crystal & case & theory & remark & Co 2p3/2 BE (vs. E$_F$, one-point calibration to experiment) [eV] \\
\hline
clean Co(0001) & surface Co atom (bonded to H and 9 Co; level with the adsorbate-free surface's top heavy atom; one of 2 alike) beside the adsorbed product of the step AlHMe2 → AlMe2* + H*, coverage 1.19 × 10¹⁴ cm⁻² & PBEsol ΔSCF on r2SCAN+rVV10 geometries & its lab check passed, but had no case like this; its calibration, in a metal, may not carry over; the product may have lower forms; about the mean of a spin-split line & 778.19 \\
CoSi$_2$(111) without adsorbates, its outer trilayer consisting of one Co plane between two Si planes & surface Co atom (bonded to 7 Si, and to I of the adsorbate; 0.5 Å below the adsorbate-free surface's top heavy atom; one of 2 alike) beside intact adsorbed HfI4, coverage 0.91 × 10¹⁴ cm⁻² & RPBE ΔSCF on r2SCAN+rVV10 geometries & its lab check passed, but had no case like this; its calibration, in a metal, may not carry over; at best metastable, as a reacted form is lower & 778.36 \\